Calculated properties

Within PBEsol, a film with its surfaces parallel to the (0001) planes of Cu4Co (about 10 Å thick ({111} on the underlying cubic axes), with Ru for the outermost Cu) is found to have a mean nearest-neighbour (NN) spacing of 2.495 Å, a distance between the outermost atomic planes of 8.504 Å and a distance from a substituent to the closest unsubstituted atom of the slab of 2.622 Å.
The (001) surface of MgRhIn2 (space group Cmcm) (16.8 Å film) was studied in r2SCAN, where its mean nearest-neighbour (NN) spacing equals 2.725 Å, its separation of the film's two opposite outermost atomic planes equals 15.71 Å and its minimum interatomic distance equals 2.630 Å.
Within r2SCAN, the (010) surface plane of W4TaTi3 (space group Cmm2, orthorhombic) (9.0 Å film) is found to have a mean nearest-neighbour (NN) spacing of 2.689 Å, a separation of the film's two opposite outermost atomic planes of 6.935 Å and a minimum interatomic distance of 2.578 Å.
The (001) surface of BaIrAs2 (space group Cmcm) (11.3 Å film) was studied in r2SCAN, where its mean nearest-neighbour (NN) spacing equals 2.689 Å, its separation of the film's two opposite outermost atomic planes equals 9.210 Å and its minimum interatomic distance equals 2.406 Å.
Within r2SCAN, the (110) surface plane of Zn3Pd2Ti (space group P4mm, tetragonal) (6.7 Å film) is found to have a mean nearest-neighbour (NN) spacing of 2.585 Å, a separation of the film's two opposite outermost atomic planes of 4.792 Å and a minimum interatomic distance of 2.522 Å.
Within r2SCAN, the (110) surface plane of NiIrSi (space group F-43m, cubic) (15.4 Å film) is found to have a mean nearest-neighbour (NN) spacing of 2.340 Å, a separation of the film's two opposite outermost atomic planes of 13.45 Å and a minimum interatomic distance of 2.314 Å.
The (100) surface of Sn2Ge3C (space group Imm2) (7.8 Å film) was studied in r2SCAN, where its mean nearest-neighbour (NN) spacing equals 2.174 Å, its separation of the film's two opposite outermost atomic planes equals 6.714 Å and its minimum interatomic distance equals 1.875 Å.
Within r2SCAN, the (100) surface of Fe7Co (space group I4/mmm) (9.9 Å film) is found to have a mean nearest-neighbour (NN) spacing of 2.434 Å, a separation of the film's two opposite outermost atomic planes of 8.176 Å and a minimum interatomic distance of 2.373 Å.
The (100) surface of Ti3Pt2NiSi3 (space group Imm2) (8.1 Å film) was studied in r2SCAN, where its mean nearest-neighbour (NN) spacing equals 2.386 Å, its separation of the film's two opposite outermost atomic planes equals 6.165 Å and its minimum interatomic distance equals 2.283 Å.
The (100) surface plane of Bi2CaF8 (space group I4/mmm, tetragonal) (8.4 Å film) was studied in HSE06, where its mean nearest-neighbour (NN) spacing equals 2.177 Å, its separation of the film's two opposite outermost atomic planes equals 8.248 Å and its minimum interatomic distance equals 2.111 Å.
The (001) surface plane of PdBaGe (space group P2_13, cubic) (13.5 Å film) was studied in r2SCAN, where its mean nearest-neighbour (NN) spacing equals 2.667 Å, its separation of the film's two opposite outermost atomic planes equals 11.98 Å and its minimum interatomic distance equals 2.388 Å.
Within PBEsol, the (100) surface plane of Sn2Cu2Pr (space group P4/nmm, tetragonal) (4.4 Å film) is found to have a mean nearest-neighbour (NN) spacing of 2.659 Å, a separation of the film's two opposite outermost atomic planes of 3.051 Å and a minimum interatomic distance of 2.581 Å.